We ran r²SCAN on AlAgAu2 in I4/mmm, tetragonal and found that its formation energy is -0.19 eV per atom.

When Ag3GeS4 in I-42m is calculated with r²SCAN, the volume is 22.4 Å³ per atom.